Computed values

DFT-LDA predicts that AsCsK2O4 (#121) (-1% uniaxial strain along [110]) has a calculated lowest direct band-gap energy E_dir of 3.261 eV.
HSE12 predicts that Gd2S3-type O3Y2 has a calculated lowest direct band-gap energy E_dir of 4.797 eV. Measurements on O3Y2 (Ia-3) find a band gap of 5.6 eV (approximate).